First-principles data

orthorhombic MgB2CGe [No. 31] by DFT (PBEsol) -> N(E) within ~0.2 eV of EF 0.192 states/eV per atom
Ruddlesden–Popper Sr2FeO3F by DFT (PBE) (remark: doubtful) -> N(E) within ~0.4 eV of EF 0.273 states/eV per atom, spin polarisation in the vicinity of the Fermi level -62.00 %
ordered W0.5Mo0.5O3, free-standing 2D crystal, +4.5% in-plane biaxial strain by DFT (PBE) (remark: doubtful) -> d_max from O to its first coordination shell 2.270 Å
K2MgF4 [I4/mmm] by DFT (PBEsol) -> VRH shear modulus G 27.93 GPa, Young's modulus (Voigt–Reuss–Hill average) 70.84 GPa, elastic tensor component C11 101.3 GPa, elastic tensor component C12 25.64 GPa, elastic tensor component C13 28.04 GPa
rhombohedral ordered SnS1.75Se0.25 [No. 160] by mBJ -> calculated lowest direct bandgap 1.714 eV
VSeTe, free-standing 2D crystal, -0.5% in-plane biaxial strain by AM05 -> magnetic moment 0.33 Bohr magnetons per atom
trigonal ordered CuIn0.5Ga0.5O2 [No. 164], -2% uniaxial deformation along [0001] by DFT (PBEsol) -> ΔE vs. the undeformed cell 5.048 meV/atom, σ_uniaxial (tensile > 0) -6.395 GPa
rhombohedral Li2BiNbO6 [No. 146] by WC -> effective mass of electrons 0.73 m_0